First-principles data

Ba3PbCl4F4 [P4mm], element: Cl, site: Cl2
functional: BSE on r2SCAN
BSE depth of the lowest-energy Cl K-edge XAS peak below the CBM: -1.4 eV
linear dichroism at the Cl 1s absorption edge: 0.12 Mb